With r2SCAN, we obtain for Co3 Mn1 (No. 71) a bulk modulus K of 181 GPa.

With r2SCAN, we obtain for In3 Rh1 Sn2 Y3 (No. 189) a bulk modulus K of 78 GPa.

With r2SCAN, we obtain for Ga2 Ta3 Zr1 (No. 42) a bulk modulus K of 177 GPa.

Calculations on Ge2 Mn3 Ni7 (No. 139) with r2SCAN yield a bulk modulus K of 174 GPa.

Calculations on Mg1 Sb2 Y1 (No. 129) with r2SCAN+rVV10 yield a bulk modulus K of 59 GPa.

With r2SCAN, we obtain for Co4 Fe1 Zr1 (No. 216) a bulk modulus K of 183 GPa.

With r2SCAN+U, we obtain for Mn1 Nb2 O6 (No. 60) a bulk modulus K of 147 GPa.

Calculations on Ni1 Ru1 Sb2 Ti2 (No. 122) with r2SCAN yield a bulk modulus K of 148 GPa.

Calculations on Ge1 Mn1 V6 (No. 200) with r2SCAN yield a bulk modulus K of 166 GPa.

Calculations on MgRh3C (Pm-3m) with r2SCAN yield a bulk modulus K of 218 GPa.

With r2SCAN+rVV10, we obtain for Bi1 I6 Y1 (No. 5) a bulk modulus K of 12 GPa.

Calculations on BiMnVO5 (P-1) with r2SCAN+U yield a bulk modulus K of 54 GPa.